Calculated properties

| Crystal | Space group | Theory | Remark | Formation enthalpy [eV per atom] |
|---|---|---|---|---|
| orthorhombic K2CuI | Cmcm | PBEsol | - | -0.6 |
| BiIn2SbTe6 | Cm | rev-vdW-DF2 | doubtful: it includes the strain energy of another functional's geometry | -0.2 |
| tetragonal barium thioaluminate | I422 | optB88-vdW | - | -1.8 |
| tetragonal YAsO2F2 | P-4m2 | SevenNet-0 (machine-learned potential) | - | -2.5 |
| tetragonal BaYTe2F | P4/mmm | PBEsol | - | -2.2 |
| cubic calcium magnesium silicide | F-43m | RPA@r²SCAN | - | -0.4 |
| tetragonal TaTiRu3Co3 | P4mm | SevenNet-0 (machine-learned potential) | - | -0.2 |
| tetragonal LaAu2Si2 | I4/mmm | HSE06 | - | -0.7 |
| monoclinic Sr2CaMoO6 | C2/m | revTPSS | doubtful: it includes the strain energy of another functional's geometry | -2.7 |
| tetragonal Ni2CuPb | I4/mmm | LDA | doubtful: it includes the strain energy of another functional's geometry | 0.1 |
| monoclinic In3GaSe2S2 | Cm | optB88-vdW | doubtful: it includes the strain energy of another functional's geometry | -0.6 |
| trigonal LiCdBiF6 | P3 | r²SCAN+D3(BJ)+SOC | - | -2.6 |
| monoclinic HfTa2Pt2S10 | C2/m | r²SCAN+D3(BJ) | - | -1.0 |
| monoclinic Ga3BiSe4Te2 | Cm | MACE-MPA-0 (machine-learned potential) | doubtful: it includes the strain energy of another functional's geometry | -0.4 |
| tetragonal Mg4AgCu | I422 | PBEsol | - | -0.1 |
| cubic ZrV3Ru4 | Im-3m | HSE06 | - | -0.5 |
| tetragonal MgZnGeSe4 | I-4 | r2SCAN | - | -0.8 |
| orthorhombic BaCu2O3 | Cmmm | r²SCAN-L | - | -1.5 |
| hexagonal Ti6GaSn2 | P-62m | AM05 | - | -0.4 |
| trigonal TaVN | P-3m1 | OFR2 | - | -1.0 |
| trigonal KInO2 | P-3m1 | r2SCAN | - | -1.8 |
| tetragonal TiW2 | I4/mmm | r2SCAN | - | 0.0 |
| HfV2N | P4/nmm | HSE06 | - | -0.9 |
| trigonal In5GaAs6 | P3m1 | LDA | doubtful: it includes the strain energy of another functional's geometry | -0.2 |
| tetragonal NbNi2Ga | P4/mmm | SCAN | - | -0.3 |
| tetragonal BaCaW2S8 | I-4 | PBEsol | - | -1.0 |
| Pt10SiGe | P-1 | r²SCAN+rVV10 | doubtful: it includes the strain energy of another functional's geometry | -0.2 |
| orthorhombic Ca6Cu2AuBi3 | Immm | LDA | doubtful: it includes the strain energy of another functional's geometry | -0.6 |
| SnSi4Ge5 | R3m | MS-B86bl | doubtful: it includes the strain energy of another functional's geometry | 0.1 |
| hexagonal Zr3RhGa5 | P-62m | HSE06 | doubtful: it includes the strain energy of another functional's geometry | -0.8 |
| cubic PbZn3Te4 | P-43m | PBEsol | - | -0.2 |
| tetragonal Ba2SrCaCu | P4/mmm | r²SCAN+SOC | - | 0.0 |